Simulation summary

DFT-PBEsol predicts that BaGeAs(11$\bar{2}$0) in P$\bar{6}$m2 (13.7 Å thin film) has a surface energy σ of 0.38 J m-2.
PET-OMAD-S+D3(BJ) (machine-learned potential) predicts that Bi$_{2}$AuCuTe$_{6}$ in Cm has a highest Gamma-point phonon wavenumber of the calculated cell of 197.7 1/cm and an excess enthalpy over a mechanical mixture of Cmc21 CuBiTe$_{3}$ and Cmc21 AuBiTe$_{3}$ of 0.294 meV per atom.